Computed values

ωB97X-D3(BJ) gives gaseous SiMe3(NHSiMe3) (name: hexamethyldisilazane (HMDS)) a zero-point vibrational energy of 6.524 eV. ωB97X-D3(BJ) predicts that gaseous FeCl3⁻ (quintet, anion of: iron trichloride) has a zero-point vibrational energy of 0.083 eV. ωB97X-D3(BJ) gives gaseous GaMe(NH2)2⁺ (doublet, cation of: diamido(methyl)gallium) a zero-point vibrational energy of 2.345 eV. ωB97X-D3(BJ) gives gaseous Nb(OEt)4 (name: tetraethoxoniobium) a zero-point vibrational energy of 7.683 eV. ωB97X-D3(BJ) predicts that gaseous CH2FCH2F⁻ (doublet, in loosely held pieces, anion of: 1,2-difluoroethane) (remark: the ion is at best metastable) has a zero-point vibrational energy of 1.454 eV, a harmonic frequency of the softest vibrational mode of 42 1/cm and a highest harmonic frequency ω_max of 3180 1/cm. ωB97X-D3(BJ) gives gaseous GaMe(OSiMe3) (name: methyl(trimethylsiloxo)gallium) a zero-point vibrational energy of 4.108 eV. ωB97X-D3(BJ) predicts that gaseous InMe2(vinyl)⁻ (doublet, anion of: dimethyl(vinyl)indium) has a zero-point vibrational energy of 2.989 eV. ωB97X-D3(BJ) gives gaseous HfH(NMe2)2 (name: bis(dimethylamido)hydridohafnium) a zero-point vibrational energy of 4.591 eV. ωB97X-D3(BJ) gives gaseous Ru(CO)3(N2) (name: tricarbonyl(dinitrogen)ruthenium) a zero-point vibrational energy of 0.900 eV. ωB97X-D3(BJ) predicts that gaseous InHI (name: hydridoiodoindium) has a zero-point vibrational energy of 0.141 eV. ωB97X-D3(BJ) gives gaseous PtF2⁻ (doublet, anion of: platinum difluoride) a zero-point vibrational energy of 0.084 eV. ωB97X-D3(BJ) gives gaseous SiCl2(thf)⁺ (doublet, cation of: dichloro(tetrahydrofuran)silicon) a zero-point vibrational energy of 3.384 eV.